Simulation summary

crystal	system	theory	remark	result
SiCl2CH3* dissociation to CH3* and SiCl2* on the silicon-terminated hexagonal MoSi2(10-11) surface	-	rev-vdW-DF2	not checked against measurements	Δ_rE for separately adsorbed species -0.42 eV
amorphous InGaZnO4 cooled from the melt at 270 K/ps	O atom (bonded to 1 In, 1 Ga and 2 Zn at 1.89 to 2.22 Å), defect-free, quenched sample 6	HSE06 on r²SCAN geometries	such values missed their lab check; a learned potential made the glass	nuclear quadrupole coupling constant C_Q of ¹⁷O 3.10 MHz